DFT results

SrO-terminated, hydroxylated and reconstructed tetragonal SrTiO3(001) surface with two-Sr-bridging OH and lattice OH, after uptake of 5.0 HCl per nm², surface unit cell of 1.21 nm²
functional: r²SCAN+rVV10
remark: a rebuilt layer, which a real surface needn't reach; from a provisional projection
mean ICOHP of the intact back bonds to O before the modification (surface Sr bonded to 1 Cl of the added atoms): -0.74 eV
mean ICOHP of the intact back bonds to O after the modification (surface Sr bonded to 1 Cl of the added atoms): -0.65 eV

m-WO3(001), initially bare, θ(HF) = 0.9 nm⁻², surface unit cell of 1.08 nm²
functional: r²SCAN+rVV10
remark: from a provisional projection
mean ICOHP of the intact back bonds to O before the modification (surface W bonded to 1 F of the added atoms): -7.78 eV
mean ICOHP of the intact back bonds to O after the modification (surface W bonded to 1 F of the added atoms): -7.68 eV

rearranged form of bare monoclinic ZrO2(001), after replacing 2.8 O per nm² by S, surface unit cell of 1.07 nm²
functional: r²SCAN+rVV10
remark: from a provisional projection
mean ICOHP of the intact back bonds to O before the modification (surface Zr bonded to 1 S of the added atoms): -4.54 eV
mean ICOHP of the intact back bonds to O after the modification (surface Zr bonded to 1 S of the added atoms): -4.61 eV